crystal & symmetry & observed & functional & result \\
\hline
LiAl2SbO6 & R3 & - & r2SCAN & calculated density 4.90 g/cc; atomisation energy per atom 5.38 eV/atom \\
NaFe4S4 & Cmmm & - & r2SCAN+rVV10 & calculated density 3.87 g/cc; signed distance to the hull of all other phases (positive above) 48 meV per atom; atomisation energy per atom 4.29 eV/atom \\
K2PdBr3Cl & Amm2 & - & r2SCAN+rVV10 & calculated density 3.49 g/cc; signed distance to the hull of all other phases (positive above) 0 meV per atom; atomisation energy per atom 3.13 eV/atom \\
K2Cd2O3 & P21/c & - & r2SCAN & calculated density 4.58 g/cc; signed distance to the hull of all other phases (positive above) 0 meV per atom; atomisation energy per atom 3.05 eV/atom \\
CsSbSe2 & C2/c & CsSbSe2 (P21/c): density 4.92 g/cm³ (direct density measurement) & optB86b-vdW & calculated density 4.33 g/cc; signed distance to the hull of all other phases (positive above) 36 meV per atom \\
A15 Nb3Pt & Pm-3n & density 11.5 g/cm³ & PBE & calculated density 11.26 g/cc; signed distance to the hull of all other phases (positive above) -48 meV per atom; atomisation energy per atom 7.04 eV/atom; DOS at E_F 1.41 per eV per atom \\
K2BaTa2O7 & I4/mmm & - & r2SCAN & calculated density 6.48 g/cc; signed distance to the hull of all other phases (positive above) -33 meV per atom; atomisation energy per atom 6.29 eV/atom \\
LaW2C2 & I4/mmm & - & r2SCAN & calculated density 9.99 g/cc; signed distance to the hull of all other phases (positive above) 380 meV per atom; atomisation energy per atom 6.85 eV/atom; DOS at E_F 0.51 per eV per atom \\
thallium niobate & Ima2 & - & r2SCAN & calculated density 7.50 g/cc; atomisation energy per atom 5.73 eV/atom \\
Y3Sc2Al3O12 garnet & - & - & r2SCAN & calculated density 4.46 g/cc; signed distance to the hull of all other phases (positive above) -14 meV per atom; atomisation energy per atom 6.97 eV/atom \\
LiBaNbO4 & Cc & - & PBE & calculated density 4.24 g/cc; signed distance to the hull of all other phases (positive above) 22 meV per atom; atomisation energy per atom 6.01 eV/atom \\
Be3Al2Si5C8 & R3m & - & LDA & calculated density 3.11 g/cc \\
TiWC2 & I41/amd & - & r2SCAN & calculated density 10.46 g/cc; signed distance to the hull of all other phases (positive above) 102 meV per atom; atomisation energy per atom 7.47 eV/atom; DOS at E_F 0.38 per eV per atom \\
NaBe2F5 & Cm & - & r2SCAN+rVV10 & calculated density 2.57 g/cc; signed distance to the hull of all other phases (positive above) 73 meV per atom; atomisation energy per atom 5.01 eV/atom \\
KSi2O3F3 & F-43m & - & r2SCAN & calculated density 3.33 g/cc; signed distance to the hull of all other phases (positive above) 244 meV per atom; atomisation energy per atom 5.35 eV/atom \\
Li2Ba2YN3 & P3m1 & - & rev-vdW-DF2 & calculated density 4.81 g/cc; signed distance to the hull of all other phases (positive above) 95 meV per atom; DOS at E_F 0.17 per eV per atom \\
Li2HfWO6 & R3 & - & r2SCAN & calculated density 7.38 g/cc; signed distance to the hull of all other phases (positive above) 41 meV per atom; atomisation energy per atom 6.25 eV/atom \\
Ca2VTcO6 & P21/c & - & r2SCAN+U & calculated density 4.83 g/cc; signed distance to the hull of all other phases (positive above) 6 meV per atom \\
CaMgPN3 & Cc & - & r2SCAN & calculated density 3.13 g/cc; atomisation energy per atom 4.78 eV/atom \\
CaMnF6 & R-3 & density 3.07 g/cm³ (LiSbF6 type, powder, X-ray density) & r2SCAN & calculated density 3.14 g/cc; signed distance to the hull of all other phases (positive above) -38 meV per atom; atomisation energy per atom 4.62 eV/atom \\
BaBe(OH)4 & P-1 & - & r2SCAN+rVV10 & calculated density 3.68 g/cc; atomisation energy per atom 4.59 eV/atom \\
BaNiVS3 & Cmcm & - & r2SCAN & calculated density 4.76 g/cc; signed distance to the hull of all other phases (positive above) 29 meV per atom; atomisation energy per atom 4.78 eV/atom; DOS at E_F 0.40 per eV per atom \\
NaVBr3 & R32 & - & r2SCAN+rVV10 & calculated density 3.99 g/cc; signed distance to the hull of all other phases (positive above) 45 meV per atom; atomisation energy per atom 3.55 eV/atom \\
RbOH & P21/m & density 3.203 g/cm³ (284 K) & r2SCAN+rVV10 & calculated density 3.50 g/cc; signed distance to the hull of all other phases (positive above) 22 meV per atom; atomisation energy per atom 3.44 eV/atom \\
Y7Pt3 & P63mc & - & r2SCAN & calculated density 7.44 g/cc; signed distance to the hull of all other phases (positive above) 15 meV per atom; atomisation energy per atom 5.47 eV/atom; DOS at E_F 1.13 per eV per atom \\
RbCrBr3 & P21/c & - & r2SCAN+rVV10 & calculated density 4.22 g/cc; atomisation energy per atom 3.22 eV/atom \\
Mg7Ni2O10 & P4/mmm & - & r2SCAN & calculated density 4.17 g/cc; signed distance to the hull of all other phases (positive above) 108 meV per atom; atomisation energy per atom 5.00 eV/atom \\
rhombohedral cuprous ferrite & - & density 5.41 g/cm³ (delafossite) & r2SCAN+U & calculated density 5.50 g/cc; signed distance to the hull of all other phases (positive above) 9 meV per atom \\
Sr2BiO3I & P21/m & - & r2SCAN+rVV10 & calculated density 5.70 g/cc; signed distance to the hull of all other phases (positive above) 96 meV per atom; atomisation energy per atom 4.60 eV/atom \\
CoAl3O6 & R3 & - & r2SCAN & calculated density 4.60 g/cc; signed distance to the hull of all other phases (positive above) 24 meV per atom; atomisation energy per atom 6.04 eV/atom \\
BeMnSiO4 & Pc & - & PBE & calculated density 3.33 g/cc; signed distance to the hull of all other phases (positive above) 37 meV per atom; atomisation energy per atom 5.87 eV/atom \\
sodium azide & R-3m & density 1.846 g/cm³ (F5_1, trigonal) & r2SCAN & calculated density 1.88 g/cc; signed distance to the hull of all other phases (positive above) -18 meV per atom; atomisation energy per atom 3.99 eV/atom \\